Ag3In2Sn2 in I4mm; LDA; density of states within about 0.2 eV of the Fermi level: 0.310 states/eV per atom
NbSn2Te6 in C2/m; rVV10; formation energy: -0.15 eV per atom
MoMn3Te4 in P-43m; PBEsol (remark: doubtful); net magnetic moment: 1.20 μB per atom
ordered InAs0.2Sb0.8 in #160, +4.5% biaxial strain in the (0001) plane, other dimensions held; r2SCAN; mean distance to the nearest neighbour: 2.841 Å; shortest distance from Sb to its first shell of neighbours: 2.879 Å; longest distance from Sb to its first shell of neighbours: 2.914 Å
Na2O in #227, -2% biaxial strain in the (111) plane; r2SCAN0; calculated band gap: 3.14 eV
ordered In0.25Ga0.5Al0.25P in #82; HSE06; elastic constant C33: 127.2 GPa; elastic constant C44: 62.88 GPa; Poisson's ratio (Hill average): 0.250; Vickers hardness (empirical estimate): 7.412 GPa; longitudinal speed of sound in a polycrystal: 6.142 km/s; transverse speed of sound in a polycrystal: 3.547 km/s
chalcopyrite AgInSe2; LDA; bulk modulus: 59 GPa [expt.: bulk modulus = 42 GPa (chalcopyrite)]
ordered Si0.5Ge0.25Sn0.25 in #10, +0.5% biaxial strain in the (010) plane; r2SCAN-L; calculated band gap: 0.00 eV